1. (20-1)-oriented Y2SnTe4 surface (C2/m), outermost layer Te, subsurface Y, from the bulk band edges: r2SCAN+rVV10 ionization potential (IP) 4.80 eV
2. (10-14)-oriented RbGdS2 surface (R-3m), outermost layer S, subsurface RbGd, from the bulk band edges: DFT-HSE06 ionization potential (IP) 5.21 eV